According to HSE06, Sc2NiAl (space group P4/mmm, #123) has a density of states within about 0.2 eV of the Fermi level of 0.473 states/eV per atom and a mean Fermi velocity of 4.706 10⁵ m/s.
According to r2SCAN, the (110) surface plane of AgCu6 (space group Immm, #71) (film thickness 10.5 Å) has a density of states within about 0.2 eV of the Fermi level of 0.317 states/eV per atom.
At the r²SCAN+SOC level, the (001) surface plane of SrLaSi3 (space group Cmcm, #63) (film thickness 14.1 Å) shows a density of states within about 0.2 eV of the Fermi level of 0.522 states/eV per atom.
According to HSE06, the (11-20) surface plane of Pt2Zn4AlSi (space group P-6m2, #187) (film thickness 8.4 Å) has a density of states within about 0.2 eV of the Fermi level of 0.176 states/eV per atom.
At the r2SCAN level, the (11-20) surface of Sc2Au4ZnGa (space group R-3m) (11.5 Å film) shows a density of states within about 0.2 eV of the Fermi level of 0.516 states/eV per atom.
According to r2SCAN, the (010) surface of Ag2In (space group Pnma) (6.3 Å film) (remark: doubtful) has a density of states within about 0.2 eV of the Fermi level of 0.344 states/eV per atom.
At the AM05 level, a thin (100)-oriented layer of Zr2ZnAl (t_film ≈ 11 Å, surface ∥ parent {110}_tet, Tl replacing the outermost Al) shows a density of states within about 0.2 eV of the Fermi level of 0.912 states/eV per atom.
According to rVV10, a thin (100)-oriented layer of SrLa4Pt4 (ca. 10 Å thick, in the ordered crystal's own setting) has a density of states within about 0.2 eV of the Fermi level of 0.631 states/eV per atom.